| Compound | Functional | Change in relaxed volume from rev-vdW-DF2's [%] |
|---|---|---|
| D022 TiAl3 | RPBE | 2.9 |